DFT results

gaseous BCl2(dmae), name: dichloro(2-dimethylaminoethoxy)borane
functional: ωB97X-D3(BJ)
θ_max(Cl–B–N): 111 deg
smallest angle between B–Cl and B–O bonds at the same B atom: 113 deg
θ_max(Cl–B–O): 115 deg
θ_N-B-O: 100 deg